[rVV10] In3 Te4 (R3̄m, No. 166), [0001] axis strained uniaxially by +1.5%: DOS near EF (about ±0.2 eV) = 0.254 states/eV per atom, E(ε) − E(0) = 0.692 meV atom⁻¹, σ_uniaxial (tensile > 0) = 0.453 GPa
[HSE12s+SOC] Hf2S (P63/mmc), -2.4% uniaxial strain along [1-100] (remark: doubtful): DOS near EF (about ±0.2 eV) = 0.388 states/eV per atom
[DFT (PBEsol)] Cr3C2 (P4/mbm), +1.5% biaxial strain in the (110) plane, other dimensions held: DOS near EF (about ±0.2 eV) = 0.968 states/eV per atom, E(ε) − E(0) = 8.852 meV atom⁻¹, ⟨σ∥⟩ (tension positive) = 11.18 GPa
[optPBE-vdW] Nb1 Sn1 (Pm3̄m, No. 221): DOS near EF (about ±0.2 eV) = 0.923 states/eV per atom, average Fermi velocity = 4.478 10⁵ m/s, total-energy difference E − E_I4/mmm = 178.6 meV atom⁻¹
[OFR2] Ag6 Au1 (R3̄m, No. 166), 2.5 GPa: DOS near EF (about ±0.2 eV) = 0.271 states/eV per atom
[hybrid DFT (HSE06)] YGaSnSi (P4/mmm), +1% biaxial strain in the (110) plane (remark: doubtful): DOS near EF (about ±0.2 eV) = 0.305 states/eV per atom
[DFT (PBEsol)] Al1 Mn1 Nb1 Ni1 (F4̄3m, No. 216), constrained to the NbMnIrAl lattice: DOS near EF (about ±0.2 eV) = 0.875 states/eV per atom, average Fermi velocity = 2.629 10⁵ m/s, GH = 52.85 GPa, Young's modulus E in the Hill approximation = 142.2 GPa, single-crystal elastic constant C11 = 188.4 GPa, single-crystal elastic constant C12 = 134.8 GPa
[OFR2] In5 Pd1 (P4/mmm, No. 123), [110] axis strained uniaxially by +0.75%: DOS near EF (about ±0.2 eV) = 0.383 states/eV per atom
[DFT (r2SCAN)] Ba2NiP2 (I4/mmm), at 1 GPa (remark: doubtful: the average over energy may be far from the value at the Fermi level itself, and can even change the other way): DOS near EF (about ±0.2 eV) = 0.274 states/eV per atom
[DFT (r2SCAN)] In3 Pd2 (P3̄m1, No. 164), (101̄0) biaxial strain, ε∥ = -3%, ε⊥ = 0: DOS near EF (about ±0.2 eV) = 0.256 states/eV per atom, ⟨σ∥⟩ (tension positive) = -8.996 GPa
[DFT (r2SCAN)] Co5 Ir2 Ni3 (P3m1, No. 156): DOS near EF (about ±0.2 eV) = 0.898 states/eV per atom, spin polarization near the Fermi level = -57.05 %, maximum local spin moment = 2.040 Bohr magnetons
[vdW-DF3-opt1] B1 In1 N1 Sb1 (P3m1, No. 156): DOS near EF (about ±0.2 eV) = 0.210 states/eV per atom
[DFT (PBEsol)] Co5 Ir1 Mo2 (Amm2, No. 38): DOS near EF (about ±0.2 eV) = 0.843 states/eV per atom, spin polarization near the Fermi level = 4.51 %, maximum local spin moment = 0.552 Bohr magnetons
[BEEF-vdW] A15 V₃Pd (Pm3̄n, No. 223), sheared by +3.38% between the [001] and [110] axes: DOS near EF (about ±0.2 eV) = 1.629 states/eV per atom
[r²SCAN+D3(BJ)] WRe2S2Se4 (P3m1): DOS near EF (about ±0.2 eV) = 0.602 states/eV per atom
[DFT (r2SCAN)] B3 Bi3 In1 P1 (Pmm2, No. 25): DOS near EF (about ±0.2 eV) = 0.191 states/eV per atom
[DFT (r2SCAN)] Ge2 Mo3 Si1 Zr3 (P6̄2m, No. 189): DOS near EF (about ±0.2 eV) = 1.024 states/eV per atom
[hybrid DFT (HSE06)] Hf1 Pd4 Sc1 Si2 (Amm2, No. 38): DOS near EF (about ±0.2 eV) = 0.334 states/eV per atom
[TM] Fe1 Ni1 Pd2 (I4/mmm, No. 139): DOS near EF (about ±0.2 eV) = 0.917 states/eV per atom, average Fermi velocity = 2.709 10⁵ m/s, spin polarization near the Fermi level = -66.38 %, maximum local spin moment = 3.133 Bohr magnetons
[DFT (LDA)] TiW3 (Immm): DOS near EF (about ±0.2 eV) = 0.731 states/eV per atom, average Fermi velocity = 4.507 10⁵ m/s
[SCAN+rVV10] S1 Sn1 Te1 (P2/m, No. 10): DOS near EF (about ±0.2 eV) = 0.200 states/eV per atom
[AM05] Nb4CN3 (Cmmm): DOS near EF (about ±0.2 eV) = 0.397 states/eV per atom
[r²SCAN+rVV10] Co1 Ta1 (P4/nmm, No. 129): DOS near EF (about ±0.2 eV) = 0.744 states/eV per atom, average Fermi velocity = 3.202 10⁵ m/s, spin polarization near the Fermi level = -37.58 %, maximum local spin moment = 1.528 Bohr magnetons
[rVV10] Cu1 Ge1 La1 (P6̄m2, No. 187), constrained to the UCuGe lattice: DOS near EF (about ±0.2 eV) = 0.577 states/eV per atom, average Fermi velocity = 3.137 10⁵ m/s
[DFT (LDA)] Co1 In1 Mn1 (I4mm, No. 107): DOS near EF (about ±0.2 eV) = 1.013 states/eV per atom, average Fermi velocity = 2.272 10⁵ m/s, spin polarization near the Fermi level = -38.78 %, maximum local spin moment = 2.925 Bohr magnetons, magneto-crystalline anisotropy energy per atom (positive values indicate an easy axis) = 0.075 meV atom⁻¹, uniaxial magnetocrystalline anisotropy constant Ku (positive for easy axis) = 0.873 MJ/m³
[DFT (r2SCAN)] Ag2 Ca1 Pb1 S1 Se3 (P1, No. 1): DOS near EF (about ±0.2 eV) = 0.451 states/eV per atom
[HISS] Cu2 Nb1 Ni2 Rh1 (Imm2, No. 44): DOS near EF (about ±0.2 eV) = 0.426 states/eV per atom
[DFT (LDA)] Cu1 Hf1 (Pm3̄m, No. 221): DOS near EF (about ±0.2 eV) = 1.406 states/eV per atom, average Fermi velocity = 2.729 10⁵ m/s
[r²SCAN+D3(BJ)] HfPtSe2Te2 (P3m1), on the lattice of TiPtSe2Te2: DOS near EF (about ±0.2 eV) = 0.135 states/eV per atom
[DFT (r2SCAN)] Hf3 Sn1 (P6₃/mmc, No. 194), constrained to the Ti₃Sn lattice: DOS near EF (about ±0.2 eV) = 0.609 states/eV per atom
[DFT (PBEsol)] Fe3 Mn2 Tl4 (P3̄m1, No. 164), 12 GPa: DOS near EF (about ±0.2 eV) = 0.613 states/eV per atom, spin polarization near the Fermi level = -29.32 %, maximum local spin moment = 3.042 Bohr magnetons
[LDA (VWN)] Ag1 Ga1 Ni4 (Cmmm, No. 65): DOS near EF (about ±0.2 eV) = 1.234 states/eV per atom